First-principles data

## AuCoS2 (space group R-3m), (10-10) surface, 4.8 Å film
PET-OMat-S (machine-learned potential) results
surface energy γ: 0.70 J/m²

## orthorhombic ordered Cd0.2Hg0.4Zn0.4Se (space group #44), (100) slab, 6.2 Å slab
r2SCAN+rVV10 results
surface energy γ: 0.45 J/m²

## tetragonal La3GeN (space group #127), (100) slab, 7.0 Å slab
DFT-PBEsol results
surface energy γ: 0.79 J/m²

## monoclinic HfTi4C2N3 (space group #12), (001) slab, 19.3 Å slab
DFT-HSE06 results
remark: doubtful: it includes the strain energy of another functional's geometry
surface energy γ: 2.50 J/m²

## Ba4MgIn (space group P4/mmm), (110) surface, 6.0 Å film
DFT-PBEsol results
surface energy γ: 0.42 J/m²

## hexagonal Ti6Ga2As (space group #189), (10-10) slab, 18.1 Å slab
PET-OMAD-S (machine-learned potential) results
surface energy γ: 2.03 J/m²

## trigonal CaAlSiH (space group #156), (11-20) slab, 8.2 Å slab
DFT-HSE06 results
surface energy γ: 0.97 J/m²

## monoclinic RbAg3Te2 (space group #12), (110) slab, 8.7 Å slab
HISS+SOC results
remark: doubtful: it includes the strain energy of another functional's geometry
surface energy γ: 0.26 J/m²